DFT results

[PET-MAD-S 1.6 (machine-learned potential)] Pb4Cd2TeSe5 (space group C2): volume = 28.3 Å³ per atom
[GGA-PBEsol] As1 Rh1 Sc1 (space group #189): volume = 16.0 Å³ per atom